Simulation summary

| formula | space group | system | functional | remark | result |
|---|---|---|---|---|---|
| tetragonal ordered Ta0.5Nb0.5Ru3 | P4/mmm, no. 123 | -0.75% [100] uniaxial strain | DFT (PBEsol) | - | atomic volume 14 Å3/atom |
| tetragonal FePdCo2 | P4/mmm, no. 123 | - | EAM (force field) | without LO-TO splitting | highest optical phonon frequency at Γ 268 cm⁻¹ |